DFT results

GeBiSbTe₄ (C2/m) was studied in rev-vdW-DF2, where its heat of formation equals -0.15 eV per atom.
Within PBE, a neutral missing silver atom in silver cadmium oxide (Ag$_2$CdO$_4$) (I4$_1$/amd, No. 141) (pure-element reservoirs, 28-atom supercell) is found to have an E$_{form}$ of 3.80 eV.
Within PBE, ordered Al$_{0.375}$In$_{0.125}$Ga$_{0.5}$As (R3m, No. 160) is found to have an electron band mass of 0.05 m₀.
Within PBEsol, MgCdSSe (Pmm2) is found to have an a of 4.168 Å, a unit-cell edge length b of 4.169 Å and a cell length c of 17.54 Å.
The (001) face of ordered Ge$_{0.4}$Si$_{0.6}$ (C2/m, No. 12) (H-terminated 10.6 Å slab) was studied in PBEsol, where its nucleus-to-nucleus film thickness excluding hydrogen atoms equals 9.815 Å and its minimum pair distance r$_{min}$ (H atoms omitted) equals 2.347 Å.
Within revPBE, B substituting for N (site 3 of 4) in Hf2Ti3CN4 (R3m) (25% B) (remark: doubtful: the average over energy may be far from the value at the Fermi level itself, and can even change the other way) is found to have a near-Fermi-level density of states (DOS, window half-width ≈ 0.4 eV) of 0.365 states/eV per atom.
Within PBE, Te substituting for Sb (next to 1 Al and 3 Ga) in GaAlPSb (R3m) (1 in 8) is found to have a near-Fermi-level density of states (DOS, window half-width ≈ 0.4 eV) of 0.126 states/eV per atom.
CoRhAg2Cu4 (P4/nmm) was studied in r2SCAN, where its calculated bandgap energy equals 0.00 eV.
gallium scandium indium oxide (Ga$_2$ScInO$_6$) (R3, No. 146) was studied in revPBE (remark: doubtful), where its hole effective mass (harmonic mean over directions) equals 1.990 m₀.
Within PET-OMat-S (machine-learned potential), SnPbGe$_2$Se$_3$S (Cm, No. 8) (remark: doubtful: it includes the strain energy of another functional's geometry) is found to have a heat of formation of -0.34 eV per atom.
Within r2SCAN, the (001) surface of rock-salt TiN (Fm-3m) (18.9 Å film) is found to have a surface formation energy of 1.50 J/m2.
Within HSE06, BiScSe$_2$Te (R3m, No. 160) is found to have a calculated E$_g$^dir of 1.055 eV.
The (001) face of intermetallic Co$_2$Ni$_3$ (Immm, No. 71) (film 18.4 angstroms in thickness) was studied in PBEsol, where its surface formation energy equals 2.97 J/m2.
Within PBEsol, the (110) face of chalcopyrite ZnGeP$_2$ (I$\bar{4}$2d, No. 122) (film 3.8 angstroms in thickness) is found to have an ionization potential of 5.71 eV.
Within PET-OMat-S (machine-learned potential), cobalt nickel aluminum oxide (CoNiAl$_2$O$_6$) (R3, No. 146) is found to have an isotropic aggregate V$_S$ of 4.713 km s⁻¹ and a Debye temperature (elastic) of 749.2 K.
Within PBE, a (100) thin film of InGa$_2$P$_2$As (thickness t ≈ 8 Å (ordered-cell indices)) is found to have an ionization potential of 5.13 eV.
The (010) face of niobium vanadium carbide (NbVC) (P2$_1$/m, No. 11) (film 6.0 angstroms in thickness) was studied in PBEsol, where its mean NN distance equals 2.013 Å, its geometric slab thickness excluding atomic radii equals 4.475 Å and its minimum interatomic distance equals 1.965 Å.
The (11$\bar{2}$0) face of wurtzite ZnTe (P6$_3$mc, No. 186) (film 6.5 angstroms in thickness) was studied in SevenNet-l3i5 (machine-learned potential), where its surface formation energy equals 0.21 J/m2. As measured, ZnTe (F-43m) has a surface energy of 0.56 J/m² ((110) face, fracture energy, fracture experiments).
Within PBEsol, the (101) face of intermetallic Ba$_2$Mg (I4/mcm, No. 140) (film 11.2 angstroms in thickness) is found to have a WF of 2.48 eV.
Within PBEsol, potassium sodium chloride (K$_2$NaCl$_3$) (P$\bar{3}$m1, No. 164) (biaxial ε$_∥$ = +1.5% in (0001) ∥ {111}_cubic) (remark: doubtful) is found to have a cell length c of 10.29 Å.
Within vdW-DF-cx, the (10$\bar{1}$0) face of Hf$_3$Sb$_2$S$_3$ (P$\bar{6}$2m, No. 189) (film 12.5 angstroms in thickness) is found to have a WF of 4.26 eV.
Within LDA, ReMoWO9 (P3m1) (remark: doubtful: the cell and its end members may not have kept one structure) is found to have a mixing energy relative to ReW$_2$O$_9$ and ReMo$_2$O$_9$ in the P$\bar{3}$m1 structure of -0.117 meV/atom.
Within PBE, sodium niobium oxide (NaNbO$_3$) (R3m, No. 160) is found to have an a of 5.628 Å, a cell length c of 6.963 Å, a mass per unit volume of 4.274 g cm⁻³, a mean NN distance of 2.024 Å and a mean bond length at the Na site for 12-fold coordination of 2.837 Å. Measurements on NaNbO3 (orthorhombic, Pbcm) find a density of 4.55 g/cm³.
Within rigid-ion Morse (force field), the (11$\bar{2}$0) face of scandium zinc aluminum oxide (ScZnAlO$_4$) (R3m, No. 160) (film 8.0 angstroms in thickness) is found to have a surface formation energy of 1.68 J/m2.
LaSi$_2$NbO$_8$ (I$\bar{4}$m2, No. 119) was studied in PBE (remark: without LO-TO splitting), where its highest phonon wavenumber at q = 0 (without LO–TO splitting) equals 1006 cm⁻¹.
Within PBE, the (010) face of mercury zinc telluride (Hg$_2$ZnTe$_3$) (Imm2, No. 44) (film 6.9 angstroms in thickness) is found to have an ionization potential of 5.05 eV.
Within PBE+D3(BJ), Mo3S4Se2 (Cm) is found to have a hole effective mass (harmonic mean over directions) of 0.754 m₀.
Within PBEsol, fluorine at the oxygen position (site 1 of 9) in lanthanum yttrium oxide (La$_5$YO$_9$) (Cm, No. 8) (1 in every 18 substituted) is found to have an a of 13.68 Å, a unit-cell edge length b of 3.926 Å, a cell length c of 9.028 Å, a mean distance between the dopant and its 4 nearest neighbours of 2.492 Å and a volume change per atom of 1.214 %.
magnesium zinc oxide (MgZn$_2$O$_3$) (Immm, No. 71) was studied in optB88-vdW (remark: doubtful: it includes the strain energy of another functional's geometry), where its heat of formation equals -2.05 eV per atom.
A neutral Sn-on-Pb antisite in a sheet of PbSi3C3Sn (32-atom cell) was studied in r2SCAN (remark: doubtful), where its WF equals 4.11 eV.
Within PBE, the (010) face of strontium chloride (SrCl$_2$) (Pnnm, No. 58) (film 10.0 angstroms in thickness) is found to have an ionization potential of 7.51 eV.
Ba2Pd4P2SbAs (I4mm) was studied in optB86b-vdW (remark: doubtful: it includes the strain energy of another functional's geometry), where its mixing energy relative to BaPd$_2$PAs and BaPd$_2$PSb in the P4mm structure equals 9.155 meV/atom.